First-principles data

Task: estimate the r²SCAN result for ZnPt12Mg3 (P4/mmm, No. 123).
Answer: optical dielectric constant (real part, 633 nm) -7.5 and ε2 at 633 nm 24

Q: What does r²SCAN give for Sn4Cu4Ca3 (Immm, No. 71)?
A: The optical dielectric constant (real part, 633 nm) is 3.6 and the ε2 at 633 nm is 14.

Q: What does r²SCAN give for Al11Ba3 (Immm, No. 71)?
A: The optical dielectric constant (real part, 633 nm) is -5.4 and the ε2 at 633 nm is 28.

Q: What does r²SCAN give for Al2ZnPd9 (P4/mmm, No. 123)?
A: The optical dielectric constant (real part, 633 nm) is -2.3 and the ε2 at 633 nm is 30.

Q: What does r²SCAN give for MgNaK2F6 (Fm-3m, No. 225)?
A: The optical dielectric constant (real part, 633 nm) is 0.92 and the ε2 at 633 nm is 0.21.

Task: estimate the r²SCAN result for Co2Nb2Y (I4/mmm, No. 139).
Answer: optical dielectric constant (real part, 633 nm) 9.7 and ε2 at 633 nm 21

Q: What does r²SCAN give for LiCu2Si (Fm-3m)?
A: The optical dielectric constant (real part, 633 nm) is -3.1 and the ε2 at 633 nm is 1.8.

Task: estimate the r²SCAN result for AlGaAuCa (Cmc2_1, No. 36).
Answer: optical dielectric constant (real part, 633 nm) -1.4 and ε2 at 633 nm 24

Q: What does r²SCAN give for InPd2Ba (Pmmn, No. 59)?
A: The optical dielectric constant (real part, 633 nm) is -5.7 and the ε2 at 633 nm is 10.

Q: What does r²SCAN give for SrMgPt2Al (I-4m2)?
A: The optical dielectric constant (real part, 633 nm) is -6.9 and the ε2 at 633 nm is 13.

Q: What does r²SCAN give for Mn3C (Cmcm, No. 63)?
A: The optical dielectric constant (real part, 633 nm) is 8.1 and the ε2 at 633 nm is 23.

Q: What does r²SCAN give for AuLaBa2 (P4mm, No. 99)?
A: The optical dielectric constant (real part, 633 nm) is -4.8 and the ε2 at 633 nm is 12.

Q: What does r²SCAN give for Ga2Co3Sr (P6/mmm, No. 191)?
A: The optical dielectric constant (real part, 633 nm) is -4.6 and the ε2 at 633 nm is 14.

Q: What does r²SCAN give for In6PtGe2 (P-62m, No. 189)?
A: The optical dielectric constant (real part, 633 nm) is -23 and the ε2 at 633 nm is 31.

Task: estimate the r²SCAN result for GaZnMg3 (P1, No. 1).
Answer: optical dielectric constant (real part, 633 nm) -30 and ε2 at 633 nm 24

Task: estimate the r²SCAN result for Pd9Ti2Mg (P4/mmm, No. 123).
Answer: optical dielectric constant (real part, 633 nm) -6.3 and ε2 at 633 nm 45

Q: What does r²SCAN give for Cu3P (P63cm)?
A: The optical dielectric constant (real part, 633 nm) is 14 and the ε2 at 633 nm is 21.

Q: What does r²SCAN give for Sn3InSr4 (Pmm2, No. 25)?
A: The optical dielectric constant (real part, 633 nm) is 11 and the ε2 at 633 nm is 14.

Task: estimate the r²SCAN result for Au3AgPd2 (Fddd, No. 70).
Answer: optical dielectric constant (real part, 633 nm) -6.3 and ε2 at 633 nm 15

Task: estimate the r²SCAN result for NiHf4As (I422, No. 97).
Answer: optical dielectric constant (real part, 633 nm) -1.0 and ε2 at 633 nm 17

Q: What does r²SCAN give for SrCaPt2Sn4 (Amm2)?
A: The optical dielectric constant (real part, 633 nm) is 3.4 and the ε2 at 633 nm is 16.

Task: estimate the r²SCAN result for DyZnAl (P63/mmc).
Answer: optical dielectric constant (real part, 633 nm) -3.5 and ε2 at 633 nm 11

Task: estimate the r²SCAN result for Pt5MgScSi2 (P4/mmm, No. 123).
Answer: optical dielectric constant (real part, 633 nm) -15 and ε2 at 633 nm 28

Q: What does r²SCAN give for PtPdSb4 (P2_1/c, No. 14)?
A: The optical dielectric constant (real part, 633 nm) is 12 and the ε2 at 633 nm is 37.